Calculated properties

Within DFT (r2SCAN), MgCdZn2S4 (I-4, tetragonal) is found to have an enthalpy of formation of -1.09 eV per atom.
Within r2SCAN+rVV10, Li29MgZnO(CN2)15(NH2) (Cm, monoclinic) is found to have an enthalpy of formation of -0.77 eV per atom.
Ca3Sn2Se5 (I4/mmm, tetragonal) was studied in r2SCAN+rVV10, where its enthalpy of formation equals -1.57 eV per atom.
Within DFT (r2SCAN), La17PaZn18Si18 (P-62m, hexagonal) is found to have an enthalpy of formation of -0.70 eV per atom.
Within r2SCAN+rVV10, Tl2Zn5Te6 (P-4m2) is found to have an enthalpy of formation of -0.46 eV per atom.
La4CuSb4 (P-4m2, tetragonal) was studied in DFT (r2SCAN), where its enthalpy of formation equals -1.30 eV per atom.
K3Au (Cmce) was studied in r2SCAN+rVV10, where its enthalpy of formation equals -0.11 eV per atom.
VNi (I4_1/amd, tetragonal) was studied in DFT (r2SCAN), where its enthalpy of formation equals -0.11 eV per atom.
Within r2SCAN+rVV10, BaIn2Te4 (Cccm, orthorhombic) is found to have an enthalpy of formation of -0.96 eV per atom.
ThHf2N3 (P-3m1, trigonal) was studied in DFT (r2SCAN), where its enthalpy of formation equals -1.84 eV per atom.
ScZr2TlB5 (P-3m1, trigonal) was studied in DFT (r2SCAN), where its enthalpy of formation equals -0.86 eV per atom.
MgSi(BO3)2 (R-3, rhombohedral) was studied in DFT (r2SCAN), where its enthalpy of formation equals -2.78 eV per atom.
ScSe3 (P-31m, trigonal) was studied in rev-vdW-DF2, where its enthalpy of formation equals -0.87 eV per atom.
Within DFT (r2SCAN), Sc3W2Si4 (Pnma, orthorhombic) is found to have an enthalpy of formation of -0.64 eV per atom.
Within DFT (r2SCAN), h-MgO (P63/mmc) is found to have an enthalpy of formation of -2.91 eV per atom. Measurements on MgO (Fm-3m) find a formation enthalpy of -601.6 kJ/mol.
CsAg2VS4 (Ama2, orthorhombic) was studied in r2SCAN+rVV10, where its enthalpy of formation equals -0.82 eV per atom.